Calculated properties

* orthorhombic CuBS$_2$ in Pca2$_1$, no. 29: r2SCAN meta-GGA atomic volume 14.1 Å^3/atom
* Ba2SrO3 in Pnma: HSE06 hybrid DFT computed smallest direct gap 3.65 eV, computed band gap with SOC 3.61 eV, ρ 5.74 g/cm3, E$_{compound}$ − E$_{competing}$ phases 20 meV/atom
* orthorhombic Hf$_2$Cu$_2$Ga$_3$ in Cmcm, no. 63, (041) surface: r2SCAN meta-GGA WF 3.88 eV
* tetragonal LiZnGaAs$_2$ in P$\bar{4}$m2, no. 115, (201) surface: r2SCAN+rVV10 surface energy γ 0.78 J/m2